hexagonal Pt$_6$Si$_2$Ge (P$\bar{6}$) (sheared by +1.8% between the [0001] and [11$\bar{2}$0] axes) was studied in MACE-MPA-0 (machine-learned potential), where its ΔE vs. the undeformed cell equals 0.706 meV per atom and its shear component of the stress tensor equals 0.831 GPa.